formula; space group; system; functional; remark; result
hexagonal silicon carbide; P63mc; substitutional Ge on the Si site at the (6,2) double Shockley stacking fault on the (0001) plane, 4H polytype, Zhdanov numbers counted towards the Si face, charge 0; PBEsol on rescaled r2SCAN geometries (VASP); not checked against measurements; segregation energy at the site closest to the fault plane (relative to the bulk hexagonal site, negative if bound) 0.017 eV
substitutional I at the Nb site 0.7 Å below the Si-terminated NbSi2(10-12) surface; -; I relaxes off the site; RPBE on rescaled rev-vdW-DF2 geometries; "the same calculation in rev-vdW-DF2 missed its lab check on pure metals; a host atom moved far off its site; reference state: a host atom moved far off its site"; segregation energy relative to the equivalent site 4.1 Å below the surface (negative if this site is favored) -5.61 eV
hexagonal ruthenium; P63/mmc; Ru-site As at the energy barrier top for 1/3[1-100] shear on (0001); PBEsol on r2SCAN geometries; "not checked against measurements; the reference site may not be converged"; ΔE_seg (site adjacent to the fault plane, nearest position, negative = segregation favored) -0.708 eV
cubic platinum; Fm-3m; Cu_Pt at the (111) CTB; RPBE on r2SCAN geometries; not checked against measurements; "ΔE_seg (site adjacent to the fault plane, nearest position, negative = segregation favored) 0.028 eV; E_seg at the most stable site near the fault, negative for binding -0.012 eV"
hexagonal zinc oxide; P63mc; substitutional Al solute on the Zn site at the (0001) deformation fault (I2), charge +1; PBEsol on r2SCAN geometries; not checked against measurements; "dopant segregation energy at the site closest to the fault plane, taken from the side of the polar fault with the lower dopant energy, negative values meaning segregation is favored 0.122 eV; dopant segregation energy at the most favorable site near the fault, taken from the side of the polar fault with the lower dopant energy, negative values meaning segregation is favored 0.009 eV"
Mo; Im-3m; Ni on Mo's site at the coherent twin boundary on (112); PBEsol on r2SCAN geometries; not checked against measurements; "ΔE_seg (site adjacent to the fault plane, nearest position, negative = segregation favored) -0.216 eV; E_seg at the most stable site near the fault, negative for binding -0.464 eV"
hexagonal aluminum nitride; P63mc; He occupying an interstitial site at the IDB* polarity inversion boundary parallel to (10-10), charge 0; PBEsol on r2SCAN geometries; not checked against measurements; E_seg at the most favorable fault site, negative for attraction to the fault -0.291 eV
cubic gallium antimonide; F-43m; P_Sb at the (111) intrinsic stacking fault, charge 0; HSE06 on r2SCAN geometries; not checked against measurements; "ΔE_seg (site adjacent to the fault plane, nearest position, negative = segregation favored) 0.023 eV; E_seg at the most stable site near the fault, negative for binding 0.003 eV"
cubic scandium trialuminide; Pm-3m; vacant aluminum site at an intrinsic superlattice stacking fault lying in the (111) plane, with a shift of 1/3[-1-12]; PBEsol on r2SCAN geometries; "not checked against measurements; the reference site may not be converged"; ΔE_seg (site adjacent to the fault plane, nearest position, negative = segregation favored) -0.224 eV
Si; P63/mmc; Ge on Si's site at the I3 (T2) stacking fault on (0001), charge 0; HSE06 on r2SCAN geometries (VASP); not checked against measurements; ΔE_seg (site adjacent to the fault plane, nearest position, negative = segregation favored) -0.004 eV
Ag in place of one Si atom 0.6 Å below the Co/Si-terminated CoSi(100) surface; -; Ag relaxes off the site; BEEF-vdW on rescaled rev-vdW-DF2 geometries; the same calculation in rev-vdW-DF2 missed its lab check on pure metals; segregation energy relative to the equivalent site 4.4 Å below the surface (negative if this site is favored) -1.28 eV
cubic niobium; Im-3m; Nb-site Ga at the energy barrier top for 1/2[1-11] shear on (110); r2SCAN; not checked against measurements; "ΔE_seg (site adjacent to the fault plane, nearest position, negative = segregation favored) -0.044 eV; change in fault energy per 1% of sites, estimated for a dilute random solid solution 3.6 mJ/m²"